We ran Stillinger-Weber (force field) on HgSe2Te4Zn5 [P3m1] (remark: without LO-TO splitting) and found that its top optical phonon is 307 cm⁻¹.